First-principles data

r2SCAN meta-GGA gives ScHfZr3 (Cm) an E_form of 0.06 eV per atom. BEEF-vdW predicts that Ti4C2GeAl (P-6m2) has an E_form of -0.77 eV per atom. MS1 predicts that NaKTl2Br4 (Cmmm) has an E_form of -1.34 eV per atom. PET-OMAD-S (machine-learned potential) predicts that SrZnInSi2 (Imm2) has an E_form of -0.20 eV per atom. optB88-vdW predicts that MgCdSe2 (R3m) (remark: doubtful: it includes the strain energy of another functional's geometry) has an E_form of -0.97 eV per atom. DFT-LDA gives Ag2AlAsS4 (P1) (remark: doubtful: it includes the strain energy of another functional's geometry) an E_form of -0.44 eV per atom. HSE06 hybrid DFT gives LaCu3B (Pm-3m) an E_form of 0.00 eV per atom. r2SCAN meta-GGA predicts that Cd2MgHg2ZnS6 (Cm) has an E_form of -0.78 eV per atom.